Task: estimate the PBEsol + non-self-consistent spin-orbit coupling on rescaled r2SCAN geometries result for a free-standing (11-20) nanofilm (thickness 0.49 nm) of molybdenum monophosphide (P-6m2) (3-layer slab at 300 K, current in the [1-100] direction) (remark: not checked against measurements).
Answer: ballistic conductance per unit width 2.30 G₀/nm, ballistic conductance normalised to cross-sectional area 0.369 ×10¹⁵ S/m², ratio of ballistic conductance per cross-sectional area to that of the bulk 0.596 and conductivity relative to bulk at the same constant relaxation time 0.346

Task: estimate the RPBE on rescaled r2SCAN geometries result for a free-standing 3.11 nm thick (111) film of Ir (Fm-3m) (14 atomic layers, with 7.8 O atoms/nm² adsorbed in an ordered layer on the top face, 300 K, current along [1-21]) (remark: not checked against measurements).
Answer: ballistic conductance per unit width 59.3 G₀/nm, ballistic conductance normalised to cross-sectional area 1.46 ×10¹⁵ S/m², ratio of ballistic conductance per cross-sectional area to that of the bulk 0.740, conductivity relative to bulk at the same constant relaxation time 0.574 and ballistic conductance normalised by that of the bare film for the same transport direction 0.881

Task: estimate the PBEsol on rescaled r2SCAN geometries result for a free-standing (111) nanofilm (thickness 3.92 nm) of copper (Fm-3m) (19-layer slab at 300 K, current in the [10-1] direction) (remark: not checked against measurements).
Answer: ballistic conductance per unit width for a Fermi level shift of -0.2 eV 58.1 G₀/nm, ballistic conductance per unit width for a Fermi level shift of -0.1 eV 58.6 G₀/nm, ballistic conductance per unit width for a Fermi level shift of +0.1 eV 59.4 G₀/nm and ballistic conductance per unit width for a Fermi level shift of +0.2 eV 59.5 G₀/nm

Q: What does PBEsol on rescaled r2SCAN geometries give for a free-standing (100) nanofilm (thickness 0.43 nm) of nickel monoaluminide (Pm-3m) (3 atomic planes, both outermost planes Al, [011] transport at 300 K) (remark: not checked against measurements)?
A: The ballistic conductance per unit width for a Fermi level shift of -0.2 eV is 7.09 G₀/nm, the ballistic conductance per unit width for a Fermi level shift of -0.1 eV is 7.96 G₀/nm, the ballistic conductance per unit width for a Fermi level shift of +0.1 eV is 8.66 G₀/nm and the ballistic conductance per unit width for a Fermi level shift of +0.2 eV is 8.72 G₀/nm.